Computed values

Task: estimate the LAK on r²SCAN geometries result for a hydroxyl's H at interstitial H (charge +1) in amorphous InGaZnO4 (remark: such values missed their lab check, which had only other elements; a learned potential made the glass; some sites aren't minima in HSE06; some sites include a lasting rearrangement of the glass).
Answer: magnitude of the ²H NQCC C_Q, 11-site average for O–H groups bound through O to 1 In and 2 Zn 0.235 MHz

Q: What does DFT-r2SCAN give for an H on metal at an O vacancy holding one H (charge -1; with two electrons trapped on metals) in amorphous In-Ga-Zn oxide (In:Ga:Zn = 3:1:1) (remark: such values missed their lab check, which had only other elements; a learned potential made the glass; most sites may ionize in a larger cell; some sites include a lasting rearrangement of the glass; most sites are probably less stable than at charge +1)?
A: The absolute ²H quadrupole coupling constant C_Q, averaged over 9 sites is 0.061 MHz, the unsigned quadrupolar coupling C_Q of the ²H nucleus, lowest value among 9 sites is 0.041 MHz, the unsigned quadrupolar coupling C_Q of the ²H nucleus, greatest value among 9 sites is 0.089 MHz and the 1σ spread in the magnitude of C_Q(²H) across 9 sites is 0.017 MHz.

Task: estimate the DFT-r2SCAN result for a hydroxyl's H at interstitial H (charge -1; with two electrons trapped on metals) in amorphous In2O3 (remark: such values missed their lab check, which had only other elements; a learned potential made the glass; most sites may ionize in a larger cell; some sites aren't minima in HSE06; most sites include a lasting rearrangement of the glass; most sites are probably less stable than at charge +1).
Answer: absolute ²H quadrupole coupling constant C_Q, averaged over 16 sites 0.236 MHz, unsigned quadrupolar coupling C_Q of the ²H nucleus, lowest value among 16 sites 0.183 MHz, unsigned quadrupolar coupling C_Q of the ²H nucleus, greatest value among 16 sites 0.291 MHz and 1σ spread in the magnitude of C_Q(²H) across 16 sites 0.034 MHz

Task: estimate the DFT-r2SCAN result for an H on metal at an O vacancy holding one H (charge -1; with two electrons trapped on metals) in amorphous In-Ga-Zn oxide (In:Ga:Zn = 1:3:2) (remark: such values missed their lab check, which had only other elements; a learned potential made the glass; some sites may ionize in a larger cell; some sites aren't minima in HSE06; some sites include a lasting rearrangement of the glass; most sites are probably less stable than at charge +1).
Answer: absolute ²H quadrupole coupling constant C_Q, averaged over 17 sites 0.063 MHz, unsigned quadrupolar coupling C_Q of the ²H nucleus, lowest value among 17 sites 0.036 MHz, unsigned quadrupolar coupling C_Q of the ²H nucleus, greatest value among 17 sites 0.088 MHz, 1σ spread in the magnitude of C_Q(²H) across 17 sites 0.016 MHz, size of the quadrupole coupling C_Q of ²H (mean over the 5 sites where it's bonded to 1 Ga) 0.076 MHz and size of the quadrupole coupling C_Q of ²H (mean over the 3 sites where it's bonded to 1 Ga and 1 Zn) 0.057 MHz

Task: estimate the HSE06 on r²SCAN geometries result for an H on metal at interstitial H (charge -1) in amorphous In-Zn-O with In:Zn = 1:2 (remark: such values missed their lab check, which had only other elements; a learned potential made the glass; some sites may ionize in a larger cell; some sites aren't minima in HSE06; some sites include a lasting rearrangement of the glass; most sites probably have a lower form).
Answer: absolute ²H quadrupole coupling constant C_Q, averaged over 8 sites 0.058 MHz, unsigned quadrupolar coupling C_Q of the ²H nucleus, lowest value among 8 sites 0.033 MHz, unsigned quadrupolar coupling C_Q of the ²H nucleus, greatest value among 8 sites 0.080 MHz and 1σ spread in the magnitude of C_Q(²H) across 8 sites 0.015 MHz

Q: What does DFT-r2SCAN give for an H on metal at an O vacancy holding one H (charge +1) in amorphous InGaZnO_x (In/Ga/Zn molar ratio 2/1/1) (remark: such values missed their lab check, which had only other elements; a learned potential made the glass; some sites include a lasting rearrangement of the glass)?
A: The absolute ²H quadrupole coupling constant C_Q, averaged over 20 sites is 0.052 MHz, the unsigned quadrupolar coupling C_Q of the ²H nucleus, lowest value among 20 sites is 0.021 MHz, the unsigned quadrupolar coupling C_Q of the ²H nucleus, greatest value among 20 sites is 0.084 MHz, the 1σ spread in the magnitude of C_Q(²H) across 20 sites is 0.018 MHz, the size of the quadrupole coupling C_Q of ²H (mean over the 3 sites where it's bonded to 1 Ga and 1 Zn) is 0.067 MHz and the size of the quadrupole coupling C_Q of ²H (mean over the 3 sites where it's bonded to 2 In) is 0.044 MHz.

Task: estimate the DFT-r2SCAN result for an H on metal at interstitial H (charge -1) in amorphous InGaZnO_x (In/Ga/Zn molar ratio 1/1/2) (remark: such values missed their lab check, which had only other elements; a learned potential made the glass; some sites include a lasting rearrangement of the glass; most sites probably have a lower form).
Answer: absolute ²H quadrupole coupling constant C_Q, averaged over 21 sites 0.062 MHz, unsigned quadrupolar coupling C_Q of the ²H nucleus, lowest value among 21 sites 0.032 MHz, unsigned quadrupolar coupling C_Q of the ²H nucleus, greatest value among 21 sites 0.108 MHz, 1σ spread in the magnitude of C_Q(²H) across 21 sites 0.021 MHz, size of the quadrupole coupling C_Q of ²H (mean over the 4 sites where it's bonded to 1 Ga and 1 Zn) 0.072 MHz and size of the quadrupole coupling C_Q of ²H (mean over the 8 sites where it's bonded to 1 In and 1 Zn) 0.061 MHz

Task: estimate the HSE06 on r²SCAN geometries result for an H on metal at an O vacancy holding two H (charge 0) in amorphous InGaZnO_x (In/Ga/Zn molar ratio 2/1/2) (remark: such values missed their lab check, which had only other elements; a learned potential made the glass; some sites include a lasting rearrangement of the glass).
Answer: absolute ²H quadrupole coupling constant C_Q, averaged over 8 sites 0.066 MHz, unsigned quadrupolar coupling C_Q of the ²H nucleus, lowest value among 8 sites 0.028 MHz, unsigned quadrupolar coupling C_Q of the ²H nucleus, greatest value among 8 sites 0.087 MHz and 1σ spread in the magnitude of C_Q(²H) across 8 sites 0.019 MHz

Q: What does LAK on r²SCAN geometries give for an H on metal at an O vacancy holding one H (charge +1) in amorphous In-Ga oxide (In:Ga = 2:1) (remark: such values missed their lab check, which had only other elements; a learned potential made the glass; some sites include a lasting rearrangement of the glass)?
A: The absolute ²H quadrupole coupling constant C_Q, averaged over 5 sites is 0.058 MHz, the unsigned quadrupolar coupling C_Q of the ²H nucleus, lowest value among 5 sites is 0.038 MHz, the unsigned quadrupolar coupling C_Q of the ²H nucleus, greatest value among 5 sites is 0.075 MHz and the 1σ spread in the magnitude of C_Q(²H) across 5 sites is 0.015 MHz.

Q: What does LAK on r²SCAN geometries give for a hydroxyl's H at interstitial H (charge -1; with two electrons trapped on metals) in amorphous InGaZnO_x (In/Ga/Zn molar ratio 4/1/1) (remark: such values missed their lab check, which had only other elements; a learned potential made the glass; some sites may ionize in a larger cell; some sites aren't minima in HSE06; some sites include a lasting rearrangement of the glass; most sites are probably less stable than at charge +1)?
A: The absolute ²H quadrupole coupling constant C_Q, averaged over 16 sites is 0.237 MHz, the unsigned quadrupolar coupling C_Q of the ²H nucleus, lowest value among 16 sites is 0.146 MHz, the unsigned quadrupolar coupling C_Q of the ²H nucleus, greatest value among 16 sites is 0.295 MHz, the 1σ spread in the magnitude of C_Q(²H) across 16 sites is 0.046 MHz, the size of the quadrupole coupling C_Q of ²H (mean over the 3 sites where its O is bonded to 2 In) is 0.223 MHz and the magnitude of the ²H NQCC C_Q, 3-site average for O–H groups bound through O to 2 In and 1 Zn is 0.199 MHz.

Task: estimate the HSE06 on r²SCAN geometries result for a hydroxyl's H at interstitial H (charge +1) in amorphous InGaZnO_x (In/Ga/Zn molar ratio 5/1/6) (remark: such values missed their lab check, which had only other elements; a learned potential made the glass; some sites include a lasting rearrangement of the glass).
Answer: absolute ²H quadrupole coupling constant C_Q, averaged over 16 sites 0.250 MHz, unsigned quadrupolar coupling C_Q of the ²H nucleus, lowest value among 16 sites 0.161 MHz, unsigned quadrupolar coupling C_Q of the ²H nucleus, greatest value among 16 sites 0.306 MHz, 1σ spread in the magnitude of C_Q(²H) across 16 sites 0.046 MHz, magnitude of the ²H NQCC C_Q, 8-site average for O–H groups bound through O to 2 In and 1 Zn 0.250 MHz and magnitude of the ²H NQCC C_Q, 5-site average for O–H groups bound through O to 1 In and 2 Zn 0.241 MHz

Task: estimate the DFT-r2SCAN result for an H on metal at an O vacancy holding two H (charge 0) in amorphous InGaZnO_x (In/Ga/Zn molar ratio 1/3/6) (remark: such values missed their lab check, which had only other elements; a learned potential made the glass; some sites include a lasting rearrangement of the glass).
Answer: absolute ²H quadrupole coupling constant C_Q, averaged over 8 sites 0.068 MHz, unsigned quadrupolar coupling C_Q of the ²H nucleus, lowest value among 8 sites 0.044 MHz, unsigned quadrupolar coupling C_Q of the ²H nucleus, greatest value among 8 sites 0.083 MHz and 1σ spread in the magnitude of C_Q(²H) across 8 sites 0.012 MHz

Task: estimate the HSE06 on r²SCAN geometries result for a hydroxyl's H at interstitial H (charge +1) in amorphous InGaZnO_x (In/Ga/Zn molar ratio 10/1/1) (remark: such values missed their lab check, which had only other elements; a learned potential made the glass; some sites aren't minima in HSE06; some sites include a lasting rearrangement of the glass).
Answer: size of the quadrupole coupling C_Q of ²H (mean over the 7 sites where its O is bonded to 3 In) 0.228 MHz

Task: estimate the DFT-r2SCAN result for a hydroxyl's H at interstitial H (charge -1; with two electrons trapped on metals) in amorphous Ga-Zn-O with Ga:Zn = 2:1 (remark: such values missed their lab check, which had only other elements; a learned potential made the glass; most sites include a lasting rearrangement of the glass; most sites are probably less stable than at charge +1).
Answer: absolute ²H quadrupole coupling constant C_Q, averaged over 6 sites 0.220 MHz, unsigned quadrupolar coupling C_Q of the ²H nucleus, lowest value among 6 sites 0.168 MHz, unsigned quadrupolar coupling C_Q of the ²H nucleus, greatest value among 6 sites 0.296 MHz and 1σ spread in the magnitude of C_Q(²H) across 6 sites 0.046 MHz

Task: estimate the HSE06 on r²SCAN geometries result for an H on metal at an O vacancy holding one H (charge +1) in amorphous Ga-Zn-O with Ga:Zn = 1:5 (remark: such values missed their lab check, which had only other elements; a learned potential made the glass; some sites include a lasting rearrangement of the glass).
Answer: absolute ²H quadrupole coupling constant C_Q, averaged over 6 sites 0.063 MHz, unsigned quadrupolar coupling C_Q of the ²H nucleus, lowest value among 6 sites 0.039 MHz, unsigned quadrupolar coupling C_Q of the ²H nucleus, greatest value among 6 sites 0.095 MHz and 1σ spread in the magnitude of C_Q(²H) across 6 sites 0.021 MHz